formula, space group, system, theory, remark, result
Zn(SH)2, Fdd2, -, DFT (r2SCAN), -, calculated density 2.60 g/cm3; energy above the lowest-energy combination of other phases 9 meV atom⁻¹; crystal binding energy relative to isolated atoms 2.90 eV/atom
W4Ir4In3Ga, P-43m, -, DFT-PBEsol, -, bulk elastic modulus 215 GPa
triclinic CsNb3O8, "P-1, No. 2", -, hybrid DFT (HSE06), -, computed electronic band gap 4.0 eV
C54 titanium digermanide, "Fddd, No. 70", -, DFT (r2SCAN), -, bulk elastic modulus 122 GPa
hexagonal Sr2Mg2CuAs3, "P6_3/mmc, No. 194", (10-12) slab, r²SCAN+rVV10, -, surface energy per unit area 1.0 J m⁻²
cubic Na2Ca3Al2F14, "I2_13, No. 199", -, DFT (r2SCAN), -, magnetic moment per atom 0.0 Bohr magnetons per atom
monoclinic B6AsP5, "C2, No. 5", -, DFT (r2SCAN), -, computed smallest direct gap 1.51 eV
MgFe2Rh4Hg2H, I4/mmm, -, DFT (r2SCAN), -, magnetic moment per atom 0.0 Bohr magnetons per atom
rhombohedral Ti3W(PO4)6, "R3, No. 146", (11-23) slab, "HSE06, as a correction to r²SCAN+U+rVV10", a learned potential puts a cut that couldn't be used 0.29 J/m² lower, "HSE06 depth of the valence band maximum below the vacuum level 9.82 eV; EA (HSE06, most stable surface) 5.83 eV"
monoclinic CuMg2InW4O16, "P2/c, No. 13", -, hybrid DFT (HSE06), -, V/N 11 Å3/atom
tetragonal LiHgCd3InTe2Se4, "P-42_1m, No. 113", (103) slab, DFT (r2SCAN), -, surface energy per unit area 0.3 J m⁻²
trigonal Cr2FeC6Sb2Te2, "P-3m1, No. 164", -, DFT (r2SCAN), -, V/N 19 Å3/atom
tetragonal TlAlAs2, "I-42d, No. 122", -, DFT (r2SCAN), -, V/N 26 Å3/atom
tetragonal BaIrSi, "P4/nmm, No. 129", -, DFT-PBEsol, -, calculated density 7.38 g/cm3; energy above the lowest-energy combination of other phases -38 meV atom⁻¹; Fermi-level density of states 0.62 per eV per atom
tetragonal RbNaBa5Sc4Sn4, "I4mm, No. 107", -, r²SCAN+rVV10, -, formation energy from the elements -0.6 eV/atom
hexagonal gallium(II) sulfide (GaS), "P-62c, No. 190", -, rev-vdW-DF2, -, interlayer slip barrier per unit area 0.31 meV Å⁻²; sliding energy barrier (higher value if there are two interlayer gaps) 0.31 meV Å⁻²